Compound; Symmetry; System; Theory; Result
WMo2C3; P-6m2; external pressure of 9 GPa; GGA-PBE; density of states N(E) averaged over approximately EF ± 0.2 eV 0.191 states/eV per atom
BaTiTe3; P6_3/mmc; -; GGA-PBEsol; density of states N(E) averaged over approximately EF ± 0.2 eV 0.433 states/eV per atom
CrCoNi2B4; Pm; -0.75% isotropic strain within the (001) plane; GGA-PBE; "density of states N(E) averaged over approximately EF ± 0.2 eV 0.539 states/eV per atom; strain energy per atom 1.181 meV/atom; average of the two in-plane principal stresses (tension taken as positive) -2.808 GPa"
Ti2IrCu; P4/mmm; in the unit cell of Ti2CoCu; GGA-PBEsol; "density of states N(E) averaged over approximately EF ± 0.2 eV 0.836 states/eV per atom; mean magnitude of the group velocity on the Fermi surface 2.304 10⁵ m/s"